First-principles data

Formula	Symmetry	Method	Result
C₁₃H₁₇ClN₂O	P1̄, No. 2	r2SCAN+rVV10	nearest neighbours (H–N) 1.02 Å; nearest neighbours (C–H) 1.08 Å; nearest neighbours (C–N) 1.31 Å; nearest neighbours (C–O) 1.37 Å; nearest neighbours (C–C) 1.38 Å; nearest neighbours (H–Cl) 2.05 Å
Ru₃V	P6₃/mmc, No. 194	r2SCAN meta-GGA	nearest neighbours (V–Ru) 2.62 Å
AlMnV	P4/nmm, No. 129	r2SCAN meta-GGA	nearest neighbours (V–Mn) 2.56 Å; nearest neighbours (Mn–Al) 2.62 Å
Ga₂MnBr₆Cl₂	C2/m, No. 12	r2SCAN+U+rVV10	nearest neighbours (Ga–Cl) 2.22 Å; nearest neighbours (Ga–Br) 2.28 Å; nearest neighbours (Mn–Cl) 2.58 Å
Ag2SbTe	Amm2	r2SCAN meta-GGA	nearest neighbours (Ag–Sb) 2.90 Å; nearest neighbours (Ag–Ag) 3.00 Å; nearest neighbours (Te–Te) 3.07 Å
Ti₃Mn₅Ca₃Sr₅O₂₄	P1, No. 1	r2SCAN+U	nearest neighbours (Mn–O) 1.87 Å; nearest neighbours (Ti–O) 1.90 Å; nearest neighbours (Ca–O) 2.40 Å; nearest neighbours (Sr–O) 2.48 Å
PtNiMnNb	Pmmm, No. 47	r2SCAN meta-GGA	nearest neighbours (Nb–Mn) 2.67 Å; nearest neighbours (Ni–Pt) 2.67 Å
Cr₂Na₃H₉	P3̄m1, No. 164	r2SCAN meta-GGA	nearest neighbours (Cr–H) 1.66 Å; nearest neighbours (Na–H) 2.48 Å
Ca2Pd6InB	C2/m	r2SCAN meta-GGA	nearest neighbours (Pd–B) 2.07 Å; nearest neighbours (Pd–In) 2.68 Å; nearest neighbours (Ca–Pd) 3.00 Å
BaAmO3	C2/c	r2SCAN meta-GGA	nearest neighbours (Am–O) 2.17 Å; nearest neighbours (Ba–O) 2.72 Å
NbTa₂ScC₄	P2/m, No. 10	r2SCAN meta-GGA	nearest neighbours (Ta–C) 2.21 Å; nearest neighbours (Nb–C) 2.26 Å; nearest neighbours (Sc–C) 2.27 Å
Au₃LaSi₂	C2/m, No. 12	r2SCAN meta-GGA	nearest neighbours (Si–Si) 2.35 Å; nearest neighbours (Au–Si) 2.46 Å; nearest neighbours (La–Au) 3.22 Å